Computed values

Within r²SCAN+rVV10, BiY2O2 [I4/mmm, #139] is found to have a shear modulus G of 38 GPa and an E of 99 GPa.